Within r2SCAN+rVV10, SiH3(NMe2) adsorbed on hydroxylated monoclinic ZrO2(001), with 7.5 bridging OH per nm² (molecular adsorption, coverage 0.93 nm⁻²) (remark: at best metastable, as a reacted form is lower in r2SCAN+rVV10) is found to have a shortest bond from adsorbate H to surface Zr of 2.02 Å, a shortest bond from adsorbate Si to surface O of 1.72 Å, a shortest hydrogen bond (O-H···N, from the surface's H to the acceptor) of 1.68 Å, a largest change in Si-H bond length on adsorption of 0.221 Å, a largest change in Si-N bond length on adsorption of 0.049 Å and a largest change in C-N bond length on adsorption of 0.013 Å.
Within HSE, N_O near the a-HfO₂/a-InGaZn₄O₇ interface (site in the amorphous InGaZn₄O₇ film, 0.8 Å off interface 2, bonds to 1 hafnium, 1 indium and 2 zinc) (remark: one site in one model; this method missed its lab check) is found to have an isotropic N-14 hyperfine coupling of the atom with the most spin (charge state 0) of 22.6 MHz.
Within r2SCAN+rVV10, a Sb atom (in C2H6O2Sb; bonded to 2 O, and to O of the surface) of the adsorbed product of the step O-Sb(OEt)2* + H2O → O-Sb(OH)(OEt)* + EtOH (earlier: Sb(OEt)3 binds at O-H and loses OEt as EtOH) on (101)-oriented α-cristobalite SiO₂ with a single-silanol surface concentration of 4.9 × 10¹⁴ cm⁻² (0.61 nm⁻² coverage) (remark: the product may have lower forms) is found to have a bond length Sb-O of 1.96 Å, a bond length Sb-O (to the surface) of 1.93 Å and a height above the adsorbate-free surface's top heavy atom of 1.5 Å.
Within ωB97X-D3(BJ), the reactant complex of the gas-phase ligand exchange SiH(CH3)2(N(CH3)2) + AlH3 → SiH2(CH3)(N(CH3)2) + AlH2(CH3) (multiplicity = 1) is found to have a Si-C distance (bond that the reaction breaks) of 1.85 Å, a Si-C Mayer bond order (bond that the reaction breaks) of 1.17, a Al-H distance (bond that the reaction breaks) of 1.61 Å, a Al-H Mayer bond order (bond that the reaction breaks) of 0.94, a Si-H distance (bond that the reaction forms) of 3.25 Å and a Si-H Mayer bond order (bond that the reaction forms) of 0.00.
ZrO₂:(Al,H) in the polar Pca2₁ phase, 3.12% cation-site Al and 1.56% anion-site H (cell and ions relaxed to zero stress, single Zr₃₁AlO₆₃H SQS cell, single-domain state, 1 along the long axis, 3 along P measured from the fluorite phase) was studied in LDA (remark: not checked against measurements), where its elastic constant C44 equals 86 GPa, its elastic constant C55 equals 89 GPa and its elastic constant C66 equals 127 GPa.
Mg on Al's site next to Mg on Al's site in alpha-Al2O3 (space group R-3c) (charge -1, spin 1/2, about C1 symmetry, nucleus: Al with 6 O at 1.83 to 1.95 Å, 1.95 Å from the atom with the most spin) was studied in HSE (remark: the isotropic part lacks core polarization), where its principal ²⁷Al hyperfine value (smallest in size) equals -12.0 MHz, its principal ²⁷Al hyperfine value (middle in size) equals -14.8 MHz and its principal ²⁷Al hyperfine value (largest in size) equals -15.0 MHz.
Within HSE, interstitial Ag in alpha-Ga2O3 (space group R-3c) (remark: a lower state may be missing; the carriers may be the host's own; a charge may not be stable; the guest may have taken a host atom's site; this method missed its lab check) is found to have a highest stable charge of 4 e.
Within r2SCAN + Kubo-Greenwood on PBEsol geometries, random substitution of tungsten by niobium in cubic W (space group Im3̄m, cubic) (defect-to-lattice-site ratio 12.0:100, frozen ions, orientationally averaged) (remark: the extrapolation to zero broadening is over 20% unsure; spin-orbit coupling, which is left out, would probably raise it) is found to have a residual resistivity of 3.9 μΩ cm and a residual resistivity per defect concentration of 0.33 μΩ cm per % of sites.